Computed values

Calculations on an isolated neutral Pd–Xe atom pair (lowest-energy state found, separate α and β spatial orbitals) with scalar-relativistic r²SCAN yield a ⟨S**2⟩ at r = 1.4 Å of 0.00, a ⟨S**2⟩ at r = 1.5 Å of 0.00, a ⟨S**2⟩ at r = 1.6 Å of 0.00, a ⟨S**2⟩ at r = 1.8 Å of 0.00, a ⟨S**2⟩ at r = 2 Å of 0.00 and a ⟨S**2⟩ at r = 2.2 Å of 0.00.
Calculations on Mo(CH2CHCH2)(CO) adsorbed on Mo(110) with rev-vdW-DF2 (remark: this method missed its lab check) yield a ΔE_form (ref. Mo(s), CH4(g), H2O(g), H2(g)) of 2.56 eV.